Calculated properties

The (110) facet of 3C-SiC (H-terminated 15.4 Å slab) was studied in HSE06@PBE, where its ionization energy equals 5.67 eV.

The (11-20) surface of Li2ZnSi3 (space group P3m1) (4.1 Å film) was studied in DFT (PBE), where its ionization energy equals 3.74 eV.

A two-dimensional crystal of rhombohedral Sb2 Se1 Te2 (space group R3m, No. 160) (2-layer) was studied in r²SCAN+rVV10 (remark: doubtful), where its ionization energy equals 4.52 eV.

The (001) surface of MgSiO3 (space group C2/m) (5.6 Å film) was studied in DFT (PBE), where its ionization energy equals 6.40 eV.

Within PBEsol+D3(BJ), a two-dimensional crystal of monoclinic Bi3 Sb1 Te6 (space group Pm, No. 6) (2-layer) is found to have an ionization energy of 4.93 eV.

The (11-20) facet of rhombohedral ordered In0.2Ga0.8P0.6As0.4 (space group R3m, No. 160) (6.0 Å thin film) was studied in DFT (PBEsol), where its ionization energy equals 5.21 eV.

The (010) facet of orthorhombic Al1 As3 Ga2 (space group Imm2, No. 44) (18.3 Å thin film) was studied in vdW-DF-cx, where its ionization energy equals 5.16 eV.

The (010) facet of orthorhombic Au1 Bi1 O3 (space group Ama2, No. 40) (6.6 Å thin film) was studied in DFT-LDA, where its ionization energy equals 5.75 eV.